{"compound": "Au3O4", "space_group": "P21/c", "method": "SevenNet-l3i5 (machine-learned potential)", "lowest zone-centre optic mode frequency (negative when imaginary) [cm^-1]": 50.81}
{"compound": "monoclinic Zn₂Mg (001)", "space_group": "C2/c", "system": "9.6 Å film", "method": "DFT-LDA", "remark": "doubtful: it includes the strain energy of another functional's geometry", "γ_surf [J m-2]": 0.57}